Simulation summary

| Formula | Space group | Theory | Remark | Maximum zone-center phonon frequency (no LO-TO splitting) [cm-1] |
|---|---|---|---|---|
| Cu3CrO6 | #148 | r2SCAN | without LO-TO splitting | 625 |
| Ag6(PF6)F6 | #148 | r2SCAN | without LO-TO splitting | 790 |
| Sr3CoIrO6 | #15 | r²SCAN+U | without LO-TO splitting | 649 |
| CaMgCrO4F | #15 | r²SCAN+U | has imaginary modes; without LO-TO splitting | 877 |
| BaAg2SnTeSe3 | #1 | r²SCAN+rVV10 | without LO-TO splitting | 235 |
| SrCaMgP2 | #36 | r²SCAN+rVV10 | without LO-TO splitting | 352 |
| C12H10MnN2O6 | C2/c | r²SCAN+rVV10 | without LO-TO splitting | 3459 |
| BaPd(IO3)4 | P1 | r2SCAN | without LO-TO splitting | 809 |
| Ba3ScRhO6 | #167 | r2SCAN | without LO-TO splitting | 577 |
| Ge5TeSe4 | #12 | r2SCAN | has imaginary modes; without LO-TO splitting | 164 |
| ScInS3 | P21/m | r²SCAN+rVV10 | without LO-TO splitting | 385 |
| C3H5Cl3MnN2 | #15 | r²SCAN+rVV10 | without LO-TO splitting | 3281 |